{"compound": "hafnium zirconium titanium nitride (Hf2Zr3TiN6)", "space_group": "P3m1", "method": "DFT-PBEsol", "computed E_gap [eV]": 0.00}
{"compound": "Hf2ZrSiSe8", "space_group": "Amm2", "method": "rSCAN", "remark": "doubtful: the gap is so narrow that the bands may be crossed or inverted", "computed smallest direct gap [eV]": 0.144}
{"compound": "manganese platinum oxide (MnPtO3)", "space_group": "R3c", "method": "WC", "largest on-site spin moment [Bohr magnetons]": 3.442}
{"compound": "PbSeO3", "system": "2D form", "method": "DFT-PBEsol", "VBM depth below vacuum [eV]": 5.97}